First-principles data

RPBE//rev-vdW-DF2 gives NH3* dissociation to NH2* and H* on the Mo(110) surface with 2.3 preadsorbed EtCp ligands per nm² (periodic surface cell of 1.75 square nanometres) (remark: the reactant is unbound in this method, so this means little) an energy barrier for the surface reaction from the adsorbed initial state of 0.61 eV.